When Ag3 Sb1 Te4 (space group I4̄2m) is calculated with DFT-PBEsol (remark: without LO-TO splitting), the highest optical phonon frequency at Γ is 165 cm-1.